Calculated properties

With DFT (r2SCAN), we obtain for rhombohedral ZrV(BO3)2 [R-3, No. 148] a magnetization M of 0.0 μ_B/atom.

With DFT (r2SCAN), we obtain for cubic MgAu4Cd3 [Im-3m, No. 229] a mass per unit volume of 12.82 g/cm3, an energy above the lowest-energy combination of other phases of 24 meV per atom and a density of states at the Fermi level of 0.25 per eV per atom.